First-principles data

Sn2Ni4Ca [I4/mcm, tetragonal], (101) surface, 5.4 Å thick film by DFT-HSE06 => density of states within about 0.2 eV of the Fermi level 0.366 states/eV per atom
GaAlIn2NAs3 [Aem2, orthorhombic] by DFT-r2SCAN => energy of formation -0.37 eV per atom